First-principles data

When a germanium-for-arsenic substitution (GeAs) in zinc-blende aluminum arsenide (N_defect = 1e20 cm^-3, charge state -1, free-carrier scattering omitted) is calculated with PBEsol (partly with r2SCAN force constants) + T-matrix and Boltzmann transport (remark: the same calculation in r2SCAN missed its lab check on dopants that give free carriers; the defect's scattering is probably a little low; the change in the bonds probably reaches beyond the atoms calculated), the κ_L (300 K, defect IFC perturbation only) is 59.6 W/m·K.
When a magnesium-for-aluminum substitution (MgAl) in B3 aluminum phosphide (N_defect = 1e20 cm^-3, charge state -1, free-carrier scattering omitted) is calculated with r2SCAN + T-matrix and Boltzmann transport (remark: this method missed its lab check on dopants that give free carriers; the defect's scattering is probably a little low), the κ_L (300 K, defect IFC perturbation only) is 74.0 W/m·K.